Computed values

1. TiN(001)/a-ZrO2/TiN(001) stack with 5.2 extra O atoms per nm², Zr atom (bonded to 5 O at 2.08 to 2.18 Å, 1 F at 2.24 Å and 1 N at 2.73 Å; bonded to the added F; 2.7 Å into the amorphous ZrO2 from the electrode's outer plane) at F on O's site (1.9 Å into the amorphous ZrO2 from the electrode's outer plane) in a stack: r2SCAN ΔSCF (remark: atoms' shifts narrowly missed their lab check; one small model of the interface; a final state screened by an electron from the metal, up to 1 eV under the poorly screened one; the oxide's binding energies are probably too high) Zr 3d binding energy relative to gas-phase ZrF4 (solid referenced to the Fermi level, gas to the vacuum level) -8.80 eV
2. W(001)/o-Hf0.5Zr0.5O2/W(001) capacitor with an excess of 6.0 O/nm², Zr atom (bonded to 6 O at 2.07 to 2.19 Å and 1 F at 2.10 Å; bonded to the added F; 2.9 Å into the orthorhombic Hf0.5Zr0.5O2 from the electrode's outer plane that the polarization points towards) at interstitial F (2.5 Å into the orthorhombic Hf0.5Zr0.5O2 from the electrode's outer plane that the polarization points towards) in a stack: LAK ΔSCF on r2SCAN geometries (remark: atoms' shifts narrowly missed their lab check; one small model of the interface; the stack has a lower, rebuilt form; includes a wider rearrangement of the stack; a final state screened by an electron from the metal, up to 1 eV under the poorly screened one; the oxide's binding energies are probably too high) Zr 3d binding energy relative to gas-phase ZrF4 (solid referenced to the Fermi level, gas to the vacuum level) -9.19 eV